Calculated properties

We ran GGA-PBEsol on trigonal HfTa2Si2C5 (P3m1, No. 156) and found that its lowest optical phonon at the zone centre (negative if imaginary) is 41.10 cm⁻¹. When cubic InCuPtTi (F-43m, No. 216) is calculated with HSE, the density of states within about 0.2 eV of the Fermi level is 0.235 states/eV per atom, the mean Fermi velocity is 3.421 10⁵ m/s, the shear modulus (Hill average) is 39.78 GPa, the Young's modulus (Hill average) is 110.3 GPa, the elastic constant C11 is 176.4 GPa and the elastic constant C12 is 153.5 GPa. We ran HSE on half-Heusler PdTiGe (+0.75% equibiaxial strain in (110)) and found that its calculated smallest direct gap is 1.945 eV, its energy relative to the unstrained cell is 1.612 meV/atom and its mean in-plane stress, positive in tension is 1.874 GPa. We ran r2SCAN+SOC on tetragonal Mn3Nb2Ta (P4/mmm, No. 123) and found that its calculated band gap is 0.00 eV. We ran GGA-PBEsol on orthorhombic GaInAg2O4 (Pmma, No. 51) and found that its lowest optical phonon at the zone centre (negative if imaginary) is 30.82 cm⁻¹. When NaMg4Sb3 (P4/mmm) (at 2 GPa) is calculated with EV93, the calculated smallest direct gap is 0.896 eV. When monoclinic BiHgBa2Sb (P21/m, No. 11) is calculated with HSE, the calculated band gap is 0.00 eV. We ran r²SCAN on tetragonal SnMnNa2S4 (I-4, No. 82) (+2% equibiaxial strain in (001)) and found that its net moment is 0.00 μB per atom. We ran r²SCAN on CsNO3 (Pmmn) (+1% biaxial strain in the (100) plane) (remark: without LO-TO splitting) and found that its top optical phonon is 1409 cm⁻¹. When monoclinic ZrHfS3Se (Pm, No. 6) (-2% axial strain in the [001] direction) is calculated with rVV10, the calculated band gap is 0.64 eV. We ran TPSS on chalcopyrite BeSiN2 (I-42d) and found that its energy of formation is -1.30 eV per atom. We ran GGA-PBEsol on tetragonal NiSrGeN (P4/nmm, No. 129) and found that its volume is 15.9 Å³ per atom. When tetragonal GaIn2Sb3 (I-4m2, No. 119) is calculated with r²SCAN, the calculated band gap is 0.00 eV. We ran DFT-LDA on monoclinic GaIn3S4Te2 (Cm, No. 8) and found that its energy of formation is -0.49 eV per atom. When cubic Sc3LuN4 (P-43m, No. 215) is calculated with r2SCAN-L, the calculated smallest direct gap is 2.493 eV. We ran HSE06+BSE on zircon-type VScO4 and found that its binding energy of the lowest direct exciton is 0.527 eV and its refractive index at 589 nm with excitons is 2.304.